First-principles data

When SrTaPt (space group No. 129) is calculated with SevenNet-l3i5 (machine-learned potential) (remark: doubtful: it relaxed to a cell whose proportions differ from the given one's by over 8%), the heat of formation is -0.42 eV atom⁻¹. When Ta4CN3 (space group No. 25) is calculated with DFT (PBEsol), the DOS near EF (about ±0.2 eV) is 0.400 states/eV per atom, the shear modulus (VRH average) is 231.1 GPa, the polycrystalline Young's modulus (Hill) is 567.1 GPa, the Poisson's ratio (Voigt–Reuss–Hill average) is 0.227, the speed of sound (longitudinal, polycrystalline) is 6.607 km/s and the shear sound speed (polycrystalline) is 3.926 km/s. When InGa3P3Sb (space group P3m1) is calculated with hybrid DFT (HSE06), the average volume per atom is 23.7 Å³ per atom. We ran DFT (r2SCAN) on Sr2PdAl2Ga (space group No. 187) and found that its DOS near EF (about ±0.2 eV) is 0.628 states/eV per atom. When In2AlGaSe4 (space group No. 5) is calculated with DFT (r2SCAN), the heat of formation is -0.70 eV atom⁻¹. We ran DFT (PBEsol) on delta1-molybdenum mononitride (shear strain of +2.25% between the [1-100] and [11-20] directions) and found that its minimum optical phonon frequency ω_min at the Γ point (imaginary modes negative) is 504.3 cm⁻¹. When Ba2IrAuN (space group P4/mmm) is calculated with SevenNet-0 (machine-learned potential), the heat of formation is -0.63 eV atom⁻¹. When Ta3TiV2N6 (space group No. 174) is calculated with r2SCAN+SOC, the heat of formation is -1.32 eV atom⁻¹. We ran DFT (r2SCAN) on CaInP (space group P3m1) and found that its calculated smallest direct gap is 1.451 eV. We ran DFT (r2SCAN) on L12 TiPd3 (uniaxial strain ∥ [111]: +3%) (remark: without LO-TO splitting) and found that its highest Γ-point phonon frequency is 224 cm⁻¹. We ran PET-OMAD-S (machine-learned potential) on TaTiMoP3 (space group No. 146) and found that its elastic constant C44 is 187.7 GPa, its Poisson's ratio (Voigt–Reuss–Hill average) is 0.238, its speed of sound (longitudinal, polycrystalline) is 6.607 km/s, its shear sound speed (polycrystalline) is 3.875 km/s and its ΘD (elastic) is 521.1 K. When In4AlNSb4 (space group No. 160) is calculated with DFT (r2SCAN), the DOS near EF (about ±0.2 eV) is 0.140 states/eV per atom. We ran N12 on CuHg2InTe4 (space group Cm) (+3.6% biaxial strain in the (010) plane) and found that its strain energy per atom is 17.09 meV/atom and its half-trace of the in-plane stress tensor (compression negative) is 2.375 GPa. When GaPSiSe (space group No. 156) is calculated with r2SCAN+rVV10, the average volume per atom is 22.5 Å³ per atom. When HfZrIr4Ga2 (space group Cmmm) is calculated with SevenNet-l3i5 (machine-learned potential), the incompressibility is 206 GPa. We ran DFT (PBEsol) on niobium trialuminide (space group No. 221) and found that its elastic constant C44 is 99.40 GPa, its Poisson's ratio (Voigt–Reuss–Hill average) is 0.274, its speed of sound (longitudinal, polycrystalline) is 6.933 km/s, its shear sound speed (polycrystalline) is 3.870 km/s and its ΘD (elastic) is 513.5 K.